Task: estimate the r²SCAN+rVV10 result for CF2 adsorbed on bare cubic TaN(100), distorted (coverage 0.65 per nm², intact) (remark: the thin slab distorts; the surface is metastable, as it has a lower form; at best metastable, as a reacted form is lower in r2SCAN+rVV10).
Answer: sum of the net atomic Bader charges over the adsorbate -0.92 e and ΔWF on adsorption 0.62 eV

Task: estimate the rev-vdW-DF2 result for the CH3CH2CH/HfSi(210) adsorption system (Si-terminated surface, crystal axes chosen so that b < c < a).
Answer: Bader net charge Q_ads -1.18 e, ΔΦ (after minus before adsorption) at one adsorbate per 1.07 nm² -0.46 eV and highest harmonic vibrational frequency of the adsorbate 3015 cm^-1